Calculated properties

Formula  Space group  System  Method  Remark  Result
diamond cubic Si  Fd-3m  interstitial C next to interstitial N, net spin 1 μB at charge 0 and 0 μB at charge -1  r²SCAN  from an extrapolated curve; such barriers missed their lab check, and real ones can be far lower  classical capture barrier from the configuration-coordinate curves (hole capture at charge -1) 1.67 eV
bare Ta(110)  -  ordered monolayer of the alkyne C20H38 (R-C≡CH → RCC* + ½ H2, R = octadecyl), 4.35 molecules per nm², 1 per cell  rev-vdW-DF2  this kind of calculation missed its lab check; such changes were mostly too negative  change in work function on coating -1.00 eV
Si₃N₄ (amorphous, surface NH₂: 4.3 nm⁻², surface NH: 4.3 nm⁻²)  -  etch step (*N)2SiF2 + HF(g) + NH3(g) → (*N)SiF3 + *NH + NH3(g) (HF breaking the Si-N back bond, with NH3 as the proton's relay; once the site has reacted with 1 HF), central Si with r(Si–F) = 1.59, 1.60 Å and r(Si–N) = 1.71, 1.73 Å before reaction, scissile bond 1.71 Å, A_cell = 1.16 nm²  RPBE//r2SCAN+rVV10  not checked against measurements; one patch of a glass that a learned potential made; one site of one small amorphous model; the surface is metastable, as it has a lower form  co-adsorption energy of both molecules before reaction (negative if bound) -0.46 eV; reaction energy (from the separated reactants to the separated products, at the best site found) -1.25 eV
reaction Mo(CH2CHCH2)Cp(CO)2* → Mo(CH2CHCH2)Cp(CO)* + CO* on Mo(110) precovered with 11.4 H per nm²  -  slab area 1.75 × 10⁻¹⁴ cm² per cell  RPBE//rev-vdW-DF2  an adsorbed state may be short-lived; the barrier may be far too high, as the top wasn't joined to the reactant; no saddle, as the path falls straight to the products  energy of the proposed path's top above the adsorbed reactant 0.57 eV
amorphous Ga-Zn mixed oxide with a molar Ga-to-Zn ratio of 1:2  -  O atom (neighbours Ga at 1.82 Å (which has 4 O), Zn at 1.95 Å (4 O), Zn at 1.96 Å (4 O)), undefected host, quenched structure no. 5  r2SCAN ΔSCF  not checked against measurements; a learned potential made the glass  core-level O 1s binding-energy shift (relative to its element's mean in the defect-free film) 0.04 eV
three-reactant thermal ALD of tungsten on the W(110) facet, with a W(CO)₆ dose, then a CH₃CH₂I dose, then a H₂ dose  -  doses: 10 Pa for 2 s then 100 Pa for 10 s then 100 Pa for 10 s, with 5 s purges  a mean-field microkinetic model on rev-vdW-DF2 (worse than guessing on published processes)  this model missed its lab check; the model has no sink for the precursor's carbon, so any that stays limits growth; no growth of W, with solid WC favoured; that may be false, as this functional puts deposition too far uphill  net W growth per cycle (100 °C) 0.00 atoms/nm²; net W growth per cycle (200 °C) 0.00 atoms/nm²; net W growth per cycle (300 °C) 0.00 atoms/nm²; net W growth per cycle (400 °C) 0.00 atoms/nm²
dissociation of adsorbed Si₂Cl₆ into 2 SiCl₃* on the Si-terminated (111) surface of C54-TiSi₂ precovered with 3.7 CH₃CH(CH₃)O nm⁻²  -  slab area 1.36 × 10⁻¹⁴ cm² per cell  harmonic transition-state theory on RPBE//rev-vdW-DF2  the barrier may be too high, as the path starts above the reactants' lowest state; the surface itself rearranges; the layer rearranges into a higher form than its reference, and a lower one may exist; only an estimate, as no saddle converged; may be too fast, as any rise to the separated fragments isn't counted  log10 of the reaction probability per collision from the gas (300 °C, if the layer doesn't block it) -33.3
amorphous InGaZnO4 (cooled at 3 K/ps)  -  O atom (bonded to 1 In, 1 Ga and 1 Zn; 3.52 Å from the defect) at interstitial H (charge +1; as a hydroxyl; nearest metals Ga at 2.4 Å, Zn at 2.5 Å, In at 2.9 Å, Zn at 3.0 Å and Ga at 3.3 Å)  LAK on r2SCAN geometries  such values missed their lab check; a learned potential made the glass  quadrupole coupling C_Q of ¹⁷O 4.57 MHz
alpha-quartz SiO2  P3221  Zr on Si's site next to Zr on Si's site, charge -1, spin 1/2, about C1 symmetry, nucleus: Si with 4 O at 1.58 to 1.63 Å, 5.15 Å from the atom with the most spin  HSE  a lower, rearranged state exists; the isotropic part lacks core polarization  principal ²⁹Si hyperfine value (smallest in size) -8.78 MHz; principal ²⁹Si hyperfine value (middle in size) -8.92 MHz; principal ²⁹Si hyperfine value (largest in size) -11.2 MHz
a-In–Ga–Zn–O with cation ratio In:Ga:Zn = 1:2:1  -  In atom (bonded to 6 O at 2.12 to 2.61 Å), undefected host, quenched structure no. 7  r2SCAN with semicore states  such values missed their lab check, which had only other elements; a learned potential made the glass  quadrupole coupling C_Q of ¹¹⁵In 353 MHz
bare wurtzite ZnO(10-10)  -  C atom (in C2H6In; bonded to 3 H and In; one of 2 alike) of the adsorbed product of the step InMe3 → InMe2* + Me*, coverage 0.75 per nm²  HSE06 ΔSCF on r2SCAN+rVV10 geometries  its lab check passed, but had no case like this; the product may have lower forms  core-level C 1s binding energy (from the vacuum level of the adsorbate-free surface, calibrated to one measured line) 289.09 eV
clean (001) surface of germanium with 2×1 periodicity  -  reaction P(SiH3)3(g) → P(SiH3)2* + SiH3* (dissociative adsorption; the two halves go to facing atoms of two dimer rows) at whichever two nearby dimer atoms give the lowest path (bare Ge and bare Ge), slab model with a 2.56 nm² lateral cell  RPBE//r2SCAN+rVV10  not checked against measurements  adsorption energy before reaction (negative if bound) -0.14 eV; reaction energy (from the separated reactants to the product) -0.35 eV; reaction energy (from the separated reactants to the product, at the best site found) -0.68 eV